Computed values

Calculations on Sr2MgIn12 (space group P4/nbm, tetragonal) with r²SCAN yield an average Bader volume per Sr atom of 22.6 Å³, an average Bader volume per Mg atom of 7.2 Å³ and an average Bader volume per In atom of 31.0 Å³.

Calculations on LiB (space group P6_3/mmc, hexagonal) with r²SCAN yield an average Bader volume per Li atom of 3.6 Å³ and an average Bader volume per B atom of 18.1 Å³.

With r2SCAN+rVV10, we obtain for La7As5Te (space group Cmcm, orthorhombic) an average Bader volume per La atom of 25.7 Å³, an average Bader volume per As atom of 35.5 Å³ and an average Bader volume per Te atom of 46.6 Å³.

Calculations on KMnNpSe3 (space group P2_1/m, monoclinic) with r2SCAN+rVV10 yield an average Bader volume per K atom of 21.7 Å³, an average Bader volume per Mn atom of 14.1 Å³, an average Bader volume per Np atom of 22.0 Å³ and an average Bader volume per Se atom of 37.6 Å³.

With r²SCAN, we obtain for TiRhPd (space group P6_3/mmc, hexagonal) an average Bader volume per Ti atom of 9.3 Å³, an average Bader volume per Rh atom of 18.0 Å³ and an average Bader volume per Pd atom of 16.7 Å³.

Calculations on FrTiPo2 (space group C2/c, monoclinic) with r2SCAN+rVV10 yield an average Bader volume per Fr atom of 46.7 Å³, an average Bader volume per Ti atom of 14.7 Å³ and an average Bader volume per Po atom of 57.2 Å³.

Calculations on Ni5Rh6Pt (space group Cmmm, orthorhombic) with r²SCAN yield an average Bader volume per Ni atom of 10.5 Å³, an average Bader volume per Rh atom of 14.2 Å³ and an average Bader volume per Pt atom of 16.1 Å³.

With r2SCAN+U, we obtain for CaNiOs2O8 (space group Cmmm, orthorhombic) an average Bader volume per Ca atom of 10.9 Å³, an average Bader volume per Ni atom of 8.8 Å³, an average Bader volume per Os atom of 10.7 Å³ and an average Bader volume per O atom of 12.3 Å³.